the surface dissociation step N2H4(ad) → 2 NH2(ad) on rhodium(111) was studied in harmonic transition-state theory on optB88-vdW//rev-vdW-DF2 (remark: the same calculation in rev-vdW-DF2 missed its lab check on barriers), where its log₁₀ of the forward rate constant kf (s⁻¹) at 200 °C equals 10.4, its log₁₀ of the forward rate constant kf (s⁻¹) at 300 °C equals 10.9, its log₁₀ of the forward rate constant kf (s⁻¹) at 400 °C equals 11.2, its log10 of the reverse rate constant in s⁻¹ at 300 °C, per site at unit coverages equals -1.1 and its log10 of the fraction of gas-phase collisions with the surface that lead to reaction at 300 °C equals 0.0.

Within harmonic transition-state theory on optB88-vdW//rev-vdW-DF2, BF* + * → B* + F* on Mo(111), with * a surface site (remark: the same calculation in rev-vdW-DF2 missed its lab check on barriers) is found to have a log₁₀ of the forward rate constant kf (s⁻¹) at 200 °C of 5.2, a log₁₀ of the forward rate constant kf (s⁻¹) at 300 °C of 6.4, a log₁₀ of the forward rate constant kf (s⁻¹) at 400 °C of 7.3 and a log10 of the reverse rate constant in s⁻¹ at 300 °C, per site at unit coverages of 5.0.

Within harmonic transition-state theory on rev-vdW-DF2, Ir–F bond scission in IrF* to give Ir* and F* on I-modified Ir(111) (2.9 I adatoms per nm²) (surface cell area 1.03 nm²) (remark: this method missed its lab check on clean surfaces' barriers) is found to have a log₁₀ of the forward rate constant kf (s⁻¹) at 200 °C of -1.2, a log₁₀ of the forward rate constant kf (s⁻¹) at 300 °C of 1.2, a log₁₀ of the forward rate constant kf (s⁻¹) at 400 °C of 2.9 and a log10 of the reverse rate constant in s⁻¹ at 300 °C, per site at unit coverages of 9.0.

the reaction Ru(PhEt)(chd)* + O* → Ru(chd)* + cyclo[C(CH2CH3)CH(O)CHCHCHCH]* on Ru(10-15) (PhEt: ethylbenzene, chd: 1,3-cyclohexadiene) was studied in harmonic transition-state theory on optB88-vdW//rev-vdW-DF2 (remark: the same calculation in rev-vdW-DF2 missed its lab check on barriers; a bond is so stretched that an adsorbate may be little more than its pieces; the saddle is only one stage's, and another may be higher; the barrier may be far too high, as the path may not begin at the reactant's lowest pose; the path may not begin at the reactant's pose; DFT didn't follow the whole path), where its log10 of the site-normalized forward rate constant in s⁻¹ at unit coverages, 200 °C equals -13.9, its log10 of the site-normalized forward rate constant in s⁻¹ at unit coverages, 300 °C equals -9.2 and its log10 of the site-normalized forward rate constant in s⁻¹ at unit coverages, 400 °C equals -5.9.

the reaction MoOCl4* + Si* → MoOCl3* + SiCl* on Si-terminated hexagonal MoSi2(10-11) was studied in harmonic transition-state theory on rev-vdW-DF2 (remark: this method missed its lab check on barriers), where its log10 of the site-normalized forward rate constant in s⁻¹ at unit coverages, 200 °C equals 6.0, its log10 of the site-normalized forward rate constant in s⁻¹ at unit coverages, 300 °C equals 7.3, its log10 of the site-normalized forward rate constant in s⁻¹ at unit coverages, 400 °C equals 8.2 and its log10 of the reverse rate constant in s⁻¹ at 300 °C, per site at unit coverages equals 0.8.

the surface reaction SiHCl2(ads) → SiHCl(ads) + Cl(ads) on C49-TiSi2(021) with Si termination (lattice parameters a < c < b) was studied in harmonic transition-state theory on RPBE//rev-vdW-DF2, where its log₁₀ of the forward rate constant kf (s⁻¹) at 200 °C equals 4.5, its log₁₀ of the forward rate constant kf (s⁻¹) at 300 °C equals 5.9, its log₁₀ of the forward rate constant kf (s⁻¹) at 400 °C equals 6.8 and its log10 of the reverse rate constant in s⁻¹ at 300 °C, per site at unit coverages equals 2.5.

the decomposition of chemisorbed or physisorbed SiF3CH3 to surface-bound SiF2CH3 and F on Ni/Si-terminated NiSi(111) was studied in harmonic transition-state theory on r²SCAN+rVV10//rev-vdW-DF2 (remark: the same calculation in rev-vdW-DF2 missed its lab check on barriers), where its log₁₀ of the forward rate constant kf (s⁻¹) at 200 °C equals 3.2, its log₁₀ of the forward rate constant kf (s⁻¹) at 300 °C equals 4.7, its log₁₀ of the forward rate constant kf (s⁻¹) at 400 °C equals 5.7, its log10 of the reverse rate constant in s⁻¹ at 300 °C, per site at unit coverages equals -3.5 and its log10 of the fraction of gas-phase collisions with the surface that lead to reaction at 300 °C equals -8.0.

Within harmonic transition-state theory on optB88-vdW//rev-vdW-DF2, the reaction C2H2* → 2 CH* on Mo/N-terminated β-Mo2N(001) (remark: the same calculation in rev-vdW-DF2 missed its lab check on barriers) is found to have a log₁₀ of the forward rate constant kf (s⁻¹) at 200 °C of -3.3, a log₁₀ of the forward rate constant kf (s⁻¹) at 300 °C of -0.4, a log₁₀ of the forward rate constant kf (s⁻¹) at 400 °C of 1.6, a log10 of the reverse rate constant in s⁻¹ at 300 °C, per site at unit coverages of -9.6 and a log10 of the fraction of gas-phase collisions with the surface that lead to reaction at 300 °C of 0.0.

the reaction Ta(NH3)Cp(CO)2* → TaCp(CO)2* + NH3* on N-terminated ε-TaN(10-11) was studied in harmonic transition-state theory on RPBE//rev-vdW-DF2 (remark: a bond is so stretched that an adsorbate may be little more than its pieces; a pose with a barely broken bond is lower; the barrier may be far too high, as the path may not begin at the reactant's lowest pose; only an estimate, as no saddle converged), where its log₁₀ of the forward rate constant kf (s⁻¹) at 200 °C equals 11.4, its log₁₀ of the forward rate constant kf (s⁻¹) at 300 °C equals 11.8 and its log₁₀ of the forward rate constant kf (s⁻¹) at 400 °C equals 12.1.

Within harmonic transition-state theory on RPBE//rev-vdW-DF2, ligand loss from adsorbed Al(N(CH3)2) yielding one Al adatom and adsorbed N(CH3)2 on Al-terminated Al3Ti(110) is found to have a log₁₀ of the forward rate constant kf (s⁻¹) at 200 °C of 8.0, a log₁₀ of the forward rate constant kf (s⁻¹) at 300 °C of 9.0, a log₁₀ of the forward rate constant kf (s⁻¹) at 400 °C of 9.7 and a log10 of the reverse rate constant in s⁻¹ at 300 °C, per site at unit coverages of 7.2.

the reaction Mo((CH3)3CN)(N(CH3)2)* → Mo(N(CH3)2)* + (CH3)3CN* on Si-terminated Mo3Si(110) was studied in harmonic transition-state theory on r²SCAN+rVV10//rev-vdW-DF2 (remark: the same calculation in rev-vdW-DF2 missed its lab check on barriers; the barrier may be too low, as DFT didn't follow the whole path), where its log₁₀ of the forward rate constant kf (s⁻¹) at 200 °C equals 2.6, its log₁₀ of the forward rate constant kf (s⁻¹) at 300 °C equals 4.5, its log₁₀ of the forward rate constant kf (s⁻¹) at 400 °C equals 5.8 and its log10 of the reverse rate constant in s⁻¹ at 300 °C, per site at unit coverages equals 7.7.

*Si2H6 → *SiH3SiH2 + *H on NbSi2(10-12) (Si-terminated) was studied in harmonic transition-state theory on rev-vdW-DF2 (remark: this method missed its lab check on barriers; it probably has a faster way to split), where its log₁₀ of the forward rate constant kf (s⁻¹) at 200 °C equals 13.0, its log₁₀ of the forward rate constant kf (s⁻¹) at 300 °C equals 13.1, its log₁₀ of the forward rate constant kf (s⁻¹) at 400 °C equals 13.1, its log10 of the reverse rate constant in s⁻¹ at 300 °C, per site at unit coverages equals 5.1 and its log10 of the fraction of gas-phase collisions with the surface that lead to reaction at 300 °C equals 0.0.

the decomposition of chemisorbed or physisorbed CH3N(CH3)CH2CN(CH2)CH3 to surface-bound CH3N(CH3)CH2CN(CH)CH3 and H on Al/Co-terminated CoAl(110) was studied in harmonic transition-state theory on optB88-vdW//rev-vdW-DF2 (remark: the same calculation in rev-vdW-DF2 missed its lab check on barriers), where its log₁₀ of the forward rate constant kf (s⁻¹) at 200 °C equals 10.2, its log₁₀ of the forward rate constant kf (s⁻¹) at 300 °C equals 10.7, its log₁₀ of the forward rate constant kf (s⁻¹) at 400 °C equals 11.1 and its log10 of the reverse rate constant in s⁻¹ at 300 °C, per site at unit coverages equals 5.9.

the decomposition of chemisorbed or physisorbed AlH3Cl to surface-bound AlH2Cl and H on Al/Ir-terminated IrAl(110) was studied in harmonic transition-state theory on r²SCAN+rVV10//rev-vdW-DF2 (remark: the same calculation in rev-vdW-DF2 missed its lab check on barriers; a bond is so stretched that an adsorbate may be little more than its pieces; the barrier may be too low, as DFT didn't follow the whole path), where its log₁₀ of the forward rate constant kf (s⁻¹) at 200 °C equals 11.6, its log₁₀ of the forward rate constant kf (s⁻¹) at 300 °C equals 11.9, its log₁₀ of the forward rate constant kf (s⁻¹) at 400 °C equals 12.1 and its log10 of the reverse rate constant in s⁻¹ at 300 °C, per site at unit coverages equals 4.0.